DFT results

crystal, functional, remark, result
"P63/mmc WB2(0001) on Im-3m W(110), fit 2", r2SCAN+rVV10, -, work per unit area to separate the interface into two free surfaces 6.68 J/m2; shortest film–substrate distance 2.70 Å; work function difference (film minus the substrate) -0.0938 eV
P63/mmc V2GaC(0001) on Fm-3m Al(111), r2SCAN+rVV10, -, work per unit area to separate the interface into two free surfaces 3.97 J/m2; shortest film–substrate distance 2.50 Å; work function difference (film minus the substrate) 0.727 eV
Cu(100) deposited on MgS(100), r2SCAN+rVV10, this method failed a lab check: work of separation, work per unit area to separate the interface into two free surfaces 0.973 J/m2
interface between Ti(0001) and KCl(001), r2SCAN+rVV10, this method failed a lab check: a work of adhesion's change between two substrates, reversible work per unit area to separate the interface into two free surfaces 0.530 J/m2; W_adh (upper limit 2 × metal surface energy) 0.532 J/m2; θ_c 141 °
rhombohedral Al2O3(0001) deposited on Ba3V2O8(0001), r2SCAN+rVV10, -, work per unit area to separate the interface into two free surfaces 1.56 J/m2; shortest film–substrate distance 1.83 Å; interfacial dipole energy 2.69 eV
Ag(100) deposited on HfSi2(010), r2SCAN+rVV10, -, work per unit area to separate the interface into two free surfaces 2.30 J/m2; shortest film–substrate distance 2.49 Å; work function difference (film minus the substrate) 0.0431 eV
P6/mmm SrAg5(11-21) on Fd-3m Bi2Ir2O7(100), r2SCAN+rVV10, -, work per unit area to separate the interface into two free surfaces 1.76 J/m2; shortest film–substrate distance 2.40 Å; work function difference (film minus the substrate) -0.739 eV
NbIr(110) deposited on TiC(100), r2SCAN+rVV10, -, work per unit area to separate the interface into two free surfaces 3.89 J/m2; shortest film–substrate distance 2.06 Å; work function difference (film minus the substrate) 0.0170 eV
Fd-3m SrPd2(100) on R-3m NaLuS2(10-14), r2SCAN+rVV10, this method failed a lab check: work of separation, work per unit area to separate the interface into two free surfaces 1.13 J/m2
Ag(111) deposited on ScAlN2(100) [wurtzite (11-20)], r2SCAN+rVV10, this method failed a lab check: work of separation, work per unit area to separate the interface into two free surfaces 1.28 J/m2
Pnma GeSe(001) on F-43m SiGe(110), r2SCAN+rVV10, -, work per unit area to separate the interface into two free surfaces 1.18 J/m2; shortest film–substrate distance 2.34 Å; interfacial dipole energy -0.583 eV
"P63/mmc WS2(0001) on P-3m1 CaMg2N2(0001), fit 2", r2SCAN+rVV10, -, work per unit area to separate the interface into two free surfaces 0.507 J/m2; shortest film–substrate distance 2.75 Å; interfacial dipole energy 0.952 eV